Crystal & Symmetry & Case & Theory & Remark & Result \\
\hline
tetragonal ZrTiPd$_{2}$Sn$_{2}$ & P$\bar{4}$m2 & - & DFT (PBE) & - & frequency of the lowest Γ-point optical mode (negative values denote imaginary frequencies) 95.27 cm^-1 \\
cubic Ti$_{4}$C$_{3}$N & Pm$\bar{3}$m & uniaxial strain ε = -1.5% along [001] & PET-MAD-S 1.6 (machine-learned potential) & - & frequency of the lowest Γ-point optical mode (negative values denote imaginary frequencies) 248.0 cm^-1 \\
WMo & Cmmm & - & DFT (PBE) & - & frequency of the lowest Γ-point optical mode (negative values denote imaginary frequencies) 137.3 cm^-1 \\
BiAsSTe2 & R3m & - & PBE+D3(BJ) & - & frequency of the lowest Γ-point optical mode (negative values denote imaginary frequencies) 43.11 cm^-1 \\
KNa2AuO2 & I4mm & - & PBE+D3(BJ) & doubtful & frequency of the lowest Γ-point optical mode (negative values denote imaginary frequencies) -140.4 cm^-1 \\
monoclinic Mg$_{2}$CdCl$_{6}$ & C2/m & - & PBE+D3(BJ) & - & frequency of the lowest Γ-point optical mode (negative values denote imaginary frequencies) 49.30 cm^-1; direction-averaged optical dielectric constant 3.079; mean long-wavelength refractive index 1.755 \\
thortveitite-type Y$_{2}$Si$_{2}$O$_{7}$ & - & - & DFT (PBE) & - & frequency of the lowest Γ-point optical mode (negative values denote imaginary frequencies) 109.9 cm^-1 \\
hexagonal BaAlGaO$_{3}$Cl$_{2}$ & P$\bar{6}$2c & - & SevenNet-0 (machine-learned potential) & - & frequency of the lowest Γ-point optical mode (negative values denote imaginary frequencies) -146.6 cm^-1 \\
tetragonal BeTeO$_{4}$ & I$\bar{4}$ & strained +3.6% in shear between [100] and [001] & DFT (PBEsol) & - & frequency of the lowest Γ-point optical mode (negative values denote imaginary frequencies) 150.1 cm^-1; direction-averaged optical dielectric constant 3.130; mean long-wavelength refractive index 1.769 \\
monoclinic ordered Ge$_{0.5}$Sn$_{0.5}$O$_{2}$ & P2$_{1}$/c & under biaxial strain of +1.6% in the (001) plane & DFT (PBE) & - & frequency of the lowest Γ-point optical mode (negative values denote imaginary frequencies) 123.0 cm^-1 \\
MgZn3S2Se2 & P3m1 & -2.25% uniaxial strain along [0001] & PBE+D3 & - & frequency of the lowest Γ-point optical mode (negative values denote imaginary frequencies) 40.07 cm^-1 \\
rhombohedral ordered In$_{0.5}$Ga$_{0.5}$Se & R3m & under biaxial strain of -1.6% in the (0001) plane & DFT-LDA & - & frequency of the lowest Γ-point optical mode (negative values denote imaginary frequencies) 47.48 cm^-1 \\
trigonal Hg$_{2}$SnS$_{3}$ & P$\bar{3}$m1 & - & r2SCAN meta-GGA & - & frequency of the lowest Γ-point optical mode (negative values denote imaginary frequencies) -38.91 cm^-1 \\
trigonal InAlAsSb & P3m1 & - & DFT (PBEsol) & - & frequency of the lowest Γ-point optical mode (negative values denote imaginary frequencies) 40.26 cm^-1 \\
Cd7SSe2Te4 & Cm & - & Stillinger-Weber (force field) & - & frequency of the lowest Γ-point optical mode (negative values denote imaginary frequencies) 38.08 cm^-1 \\
tetragonal BaCdBiF & P4/nmm & +2% axial strain along [001] at fixed cross-section & r2SCAN meta-GGA & - & frequency of the lowest Γ-point optical mode (negative values denote imaginary frequencies) 35.27 cm^-1 \\